Simulation summary

N–Si bond cleavage in adsorbed SiN on Ru(10-15), leaving N* and Si* by harmonic transition-state theory on rev-vdW-DF2 (remark: this method missed its lab check on barriers) -> base-10 logarithm of the forward reaction rate constant in s⁻¹ at 200 °C 4.9, base-10 logarithm of the forward reaction rate constant in s⁻¹ at 300 °C 6.3, base-10 logarithm of the forward reaction rate constant in s⁻¹ at 400 °C 7.3, log10 of the reverse reaction rate per site in s⁻¹ at unit coverages and 300 °C 0.5